First-principles data

formula, system, theory, remark, result
Ir(111) with no preadsorbed species, "band of the antisymmetric deformation of CH3 bonded to N (the higher in wavenumber of 2 such; 2 modes per cell) at the reacting site before the step NMe2* + H* → HNMe2 (earlier: HNMe2 dissociates at a bond to H), 1.0 nm² cell", rev-vdW-DF2, such values missed their lab check in r2SCAN+rVV10, intensity-weighted average harmonic wavenumber 1417 1/cm
GaN, "Be_i–Zn_Ga pair, charge +1, Cs symmetry, local vibrational mode: the 5th highest of 7, in a phonon gap", DFT (r2SCAN), "its lab check passed, but had no case like this", mode frequency (harmonic) 473 1/cm; harmonic wavenumber after ¹⁴N → ¹⁵N isotope substitution at an N site 1.75 Å from the defect Be atom 470 1/cm
α-cristobalite SiO2(101) at a coverage of 4.9 NH2 nm⁻², "band of the N-C stretch of CH2 bonded to C and N (mixed with the N-C stretch of CH3 bonded to N; 2 modes per cell) at the reacting site after the step N-H* + Hf(NEtMe)4 → N-Hf(NEtMe)3* + HNEtMe, 1.6 nm² cell", rev-vdW-DF2, such values missed their lab check in r2SCAN+rVV10; one of several forms of this termination; the product may have lower forms, intensity-weighted average harmonic wavenumber 1145 1/cm
hydrogen-terminated silicon (100)-(2×1) with one hydrogen atom at each end of every dimer, "band of the N-C stretch of CH3 bonded to N (one mode per cell) at the reacting site after the step Si-H* + Hf(NEtMe)4 → Si-NEtMe* + HfH(NEtMe)3, 1.2 nm² cell", DFT-PBEsol, the product may have lower forms, harmonic normal-mode frequency 1000 1/cm
Ru(0001) with no preadsorbed species, "band of the antisymmetric N-H stretch of NH2 bonded to two Ru (one mode per cell) at the reacting site before the step NH2* → NH* + H* (earlier: NH2 is adsorbed alone), 1.0 nm² cell", rev-vdW-DF2, such values missed their lab check in r2SCAN+rVV10, harmonic normal-mode frequency 3383 1/cm
ZnO, "S_O–Na_Zn pair, charge +3, C1 but nearly Cs symmetry, local vibrational mode: the 2nd highest of 6 found about its light atoms, an asymmetric O-S-O stretch", RPBE at r²SCAN's lattice, "its lab check passed, but had no case like this; further local modes may be missing", mode frequency (harmonic) 719 1/cm
(0001)-oriented α-Al2O3 with a hydroxylated surface (15.3 bridging OH sites/nm²), "band of the bend of OH bonded to two Al and Ru (the lower in wavenumber of 2 such; one mode per cell) at the reacting site after the step Ru(dmbd)(CO)3 → Ru(dmbd)(CO)2* + CO (dmbd = 2,3-dimethylbutadiene), 1.4 nm² cell", DFT-PBEsol, such values missed their lab check in r2SCAN+rVV10; the product may have lower forms, harmonic normal-mode frequency 822 1/cm
4H-SiC, "S_Si center, 4H polytype, charge 0, Cs symmetry, local vibrational mode: the highest of 4 found about its light atoms, mostly of atoms other than the defect's S, in a phonon gap", RPBE at r²SCAN's lattice, "its lab check passed, but had no case like this", mode frequency (harmonic) 716 1/cm